With r²SCAN, we obtain for an In atom (bonded to 5 O; to 6 O without the defect; 2.41 Å from the defect) at an O vacancy holding one H (charge +1; as H on metal; the missing O was bonded to 2 In and 1 Ga; nearest metals Ga at 1.9 Å, In at 2.4 Å, In at 2.9 Å, Zn at 3.3 Å and Zn at 4.0 Å) in underdense amorphous InGaZnO4 of density 4.75 g/cm³ (remark: not checked against measurements; a learned potential made the glass; without the cell's charged background, about 0.2 eV higher per unit of positive charge; with the core hole its sign may differ) an initial-state In 1s core-level binding energy shift relative to the In average in the defect-free film of 0.47 eV and an In 1s BE shift (initial state only, same atom, defective minus pristine) of 0.08 eV.
With r²SCAN, we obtain for La on B's site in BN [F-43m] (neutral) a La off-site displacement Δr of 0.00 Å.
Calculations on the reaction O-SiH(NMe2)2* + H → O-SiH(NMe2)(NMeCH2)* + H2 (hydrogen abstraction by a radical; following O-H* + SiH(NMe2)3 → O-SiH(NMe2)2* + HNMe2; the grafted Si is bonded to one O of the surface) on α-cristobalite SiO2(101) with 4.9 single Si-OH groups per nm² (1.63 nm² cell) with HSE06-D3(BJ)//r2SCAN+rVV10 (remark: not checked against measurements) yield a ΔE_ads before reaction (negative if bound) of 0.04 eV, an E_rxn (separated products vs. separated reactants) of -0.29 eV, an E(separated products, best site found) − E(separated reactants) of -0.48 eV, a reaction energy ΔE, separated reactants → adsorbed products (before desorption) of -0.34 eV and an energy of desorption of the gaseous product of 0.05 eV.
With r2SCAN on r2SCAN+rVV10 geometries, we obtain for one CH4 molecule in carbon-doped oxide (SiCOH) with two CH3 for every three Si (amorphous Si27C18O45H54 model) (remark: not checked against measurements; the glass is a bond-switching model; in some cells the gas only turns or shifts at the saddle, or one of the path's saddles is unconfirmed, so the barrier may be too low, or a lower path may be missing, or the top is approximate, as no saddle converged, or what the saddle joins is unconfirmed, or the barrier is only a lower bound for its path) an energy barrier for permeation from the gas phase to the highest saddle point on the most favourable path through the glass, median across 5 simulation cells of 0.37 eV and a 5-cell median of the bottleneck energy on the easiest diffusion path through the glass, relative to the most stable site of 0.41 eV.
With rev-vdW-DF2, we obtain for an adlayer of atomic O on Ni(111) (0.85 nm² cell) a WF at 15.3 per nm² of 7.01 eV, an adsorbate Bader charge, averaged over the adlayer, at 15.3 adsorbates/nm² of -0.69 e, a WF at 16.5 per nm² of 7.08 eV and an adsorbate Bader charge, averaged over the adlayer, at 16.5 adsorbates/nm² of -0.67 e.
Calculations on the dissociation of adsorbed SiBr(CH3)3 into adsorbed Si(CH3)3 and Br on Mo(110) with rev-vdW-DF2 (remark: this method missed its lab check) yield a barrier height from the adsorbed reactant to the transition state of 0.26 eV and an apparent activation energy relative to the gas-phase reactant of -0.57 eV.
With HSE06 (partly with r2SCAN force constants) + T-matrix and Boltzmann transport, we obtain for the Ge vacancy in rutile GeO2 (charge -4, no free-carrier scattering, 1e20 defects/cm³, averaged over directions) (remark: the same calculation in r2SCAN missed its lab check on dopants that give free carriers; the defect's scattering is probably a little low; the change in the bonds probably reaches beyond the atoms calculated; a lower structure may have been missed; this charge state may not be the stable one) a lattice contribution to the thermal conductivity at 200 K of 50.6 W/(m K), a lattice contribution to the thermal conductivity at 400 K of 26.4 W/(m K) and a lattice contribution to the thermal conductivity at 600 K of 18.3 W/(m K).
Calculations on gaseous CF3CH2CH3⁺ (doublet, cation of: 1,1,1-trifluoropropane) with ωB97X-D3(BJ) yield a Hirshfeld Nα − Nβ for the C atom bearing no H of 0.25 and a Hirshfeld spin population per F atom of 0.09.
Calculations on wurtzite AlN with Dy on 33.3% of the cation sites (stress-free, one quasi-random Al32Dy16N48 cell) with r2SCAN+rVV10 (remark: not checked against measurements) yield a cell length a of 3.341 Å and a c lattice parameter of 5.191 Å.
Calculations on an In atom (bonded to 4 O and 1 H; to 5 O without the defect; 2.00 Å from the defect) at an O vacancy holding one H (charge +1; as H on metal; the missing O was bonded to 1 In, 1 Ga and 1 Zn; nearest metals Ga at 1.8 Å, In at 2.1 Å, Zn at 2.4 Å, In at 3.2 Å and Zn at 3.3 Å) in amorphous mixed oxide of indium, gallium and zinc in the atomic proportions 4:2:3 with LAK on r2SCAN geometries (remark: such values missed their lab check, which had only other elements; a learned potential made the glass) yield a ¹¹⁵In quadrupolar coupling constant C_Q of 118 MHz.
With HISS, we obtain for V_O + N near the interface of a-Al2O3 on a-In3GaZn2O8 (0.4 Å into the amorphous In3GaZn2O8 from interface 1) (remark: one site in one model; a lower structure may be missing; not checked against measurements) an energy required to remove the N atom to a free atom, with the Fermi level at midgap of amorphous In3GaZn2O8 of -0.07 eV and a N binding energy with EF at the conduction band edge of a-In3GaZn2O8 (free-atom reference, positive = bound) of 3.23 eV.
Calculations on HfCl4 adsorbed on a full inhibitor layer of aniline (bound by aniline + OH* → C6H6N* + H2O; 2.7 per nm²) on amorphous MoO3 with 4.1 OH per nm² (a model of molybdenum's native oxide) (1.46 nm² cell, gas at 10 Pa) with transition-state theory on HSE06-D3(BJ)//r2SCAN+rVV10 (remark: not checked against measurements; one patch of a glass that a learned potential made; with estimated vibrations) yield a log10 of the equilibrium fractional coverage by the intact molecule at 250 °C, ignoring reactions of -0.7.